First-principles data

IO6SrY (P-31c) by DFT-r2SCAN → theoretical minimum vertical band gap in the presence of SOC 3.51 eV
CuS4SrTa (P21/m) by r2SCAN+rVV10 → theoretical minimum vertical band gap in the presence of SOC 2.17 eV
SrCaI4 (P2/m) by r2SCAN+rVV10 → theoretical minimum vertical band gap in the presence of SOC 3.69 eV
Ge2HgO8Ra3 (P-3m1) by DFT-r2SCAN → theoretical minimum vertical band gap in the presence of SOC 2.44 eV
Pb2GeCl6 (P21/c) by r2SCAN+rVV10 → theoretical minimum vertical band gap in the presence of SOC 2.50 eV
HgO6PdTe (P-31c) by DFT-r2SCAN → theoretical minimum vertical band gap in the presence of SOC 1.75 eV
IO6RbSr2 (R-3) by DFT-r2SCAN → theoretical minimum vertical band gap in the presence of SOC 3.75 eV
CdF6Tl4 (R-3c) by DFT-r2SCAN → theoretical minimum vertical band gap in the presence of SOC 3.53 eV
HgPtCl6 (C2/c) by r2SCAN+rVV10 → theoretical minimum vertical band gap in the presence of SOC 2.13 eV
BaSrCdSb2 (Cmc21) by r2SCAN+rVV10 → theoretical minimum vertical band gap in the presence of SOC 0.75 eV
BiRhTe (P213) by DFT-r2SCAN → theoretical minimum vertical band gap in the presence of SOC 0.42 eV
KTlPb2Cl6 (R3) by r2SCAN+rVV10 → theoretical minimum vertical band gap in the presence of SOC 2.59 eV
Au3Bi4Y3 (I-43d) by r2SCAN+rVV10 → theoretical minimum vertical band gap in the presence of SOC 0.52 eV
F16Sb2Xe (P-1) by r2SCAN+rVV10 → theoretical minimum vertical band gap in the presence of SOC 4.33 eV
NaInGeTe4 (I-4) by r2SCAN+rVV10 → theoretical minimum vertical band gap in the presence of SOC 1.38 eV
Br5SbTl2 (C2) by r2SCAN+rVV10 → theoretical minimum vertical band gap in the presence of SOC 1.61 eV
C2H6CuISe (P21/c) by r2SCAN+rVV10 → theoretical minimum vertical band gap in the presence of SOC 2.83 eV
Cs2Se2TeTl2 (C2/m) by r2SCAN+rVV10 → theoretical minimum vertical band gap in the presence of SOC 0.48 eV
Ag2Bi3NaS6 (C2/m) by DFT-r2SCAN → theoretical minimum vertical band gap in the presence of SOC 1.19 eV
ordered LiHg0.5Cd0.5I3 (R3) by r2SCAN+rVV10 → theoretical minimum vertical band gap in the presence of SOC 1.85 eV
Li2ThGeSe4 (P2/m) by DFT-r2SCAN → theoretical minimum vertical band gap in the presence of SOC 1.61 eV
TaOI2Br (C2/m) by r2SCAN+rVV10 → theoretical minimum vertical band gap in the presence of SOC 1.30 eV
KV2O4(IO3)3 (Ima2) by DFT-r2SCAN → theoretical minimum vertical band gap in the presence of SOC 1.85 eV
F5HHg2 (Cmcm) by DFT-r2SCAN → theoretical minimum vertical band gap in the presence of SOC 2.07 eV
Ba3S7Th (Imm2) by r2SCAN+rVV10 → theoretical minimum vertical band gap in the presence of SOC 2.12 eV
BiBr2F (Immm) by r2SCAN+rVV10 → theoretical minimum vertical band gap in the presence of SOC 2.21 eV
Br3Cu2Tl (Cmcm) by r2SCAN+rVV10 → theoretical minimum vertical band gap in the presence of SOC 1.97 eV
O3RbReS (P21/c) by DFT-r2SCAN → theoretical minimum vertical band gap in the presence of SOC 3.08 eV
Ag2Cl6CsSb (R3) by r2SCAN+rVV10 → theoretical minimum vertical band gap in the presence of SOC 2.80 eV
AgF6TlZn (P-31c) by DFT-r2SCAN → theoretical minimum vertical band gap in the presence of SOC 0.80 eV
GeSbSe (C2/m) by r2SCAN+rVV10 → theoretical minimum vertical band gap in the presence of SOC 0.78 eV
AuIn5Se8 (P-42m) by r2SCAN+rVV10 → theoretical minimum vertical band gap in the presence of SOC 0.44 eV